Simulation summary

RPBE//rev-vdW-DF2 run on elementary step CCHCHCHC(C)CHC* + * → CCHC(C)CHCHCC* + H* on Ru(0001) finished: intrinsic activation energy of the surface step, from the adsorbed reactant = 1.35 eV